DFT results

compound, space group, functional, shear modulus μ [GPa], modulus of elasticity [GPa]
Fe3Al2, "I4, #79", GGA-PBEsol, 69, 177
ThPaZr2Sb2, "I4mm, #107", r²SCAN, 35, 94
MnPt2, P4/mmm, r²SCAN, 90, 236
HfTi8PbSi2C6, "P3m1, #156", r²SCAN, 110.6, 274
Ag2PbCdTe4, I-4, r²SCAN+rVV10, 11, 30
lithium chromium oxide (LiCrO2), "Cmc2_1, #36", r²SCAN+U, 64, 165
Be4As2S, "P-4m2, #115", r²SCAN+rVV10, 67, 161
Ti2Al2C3O, "P-3m1, #164", r²SCAN, 74, 199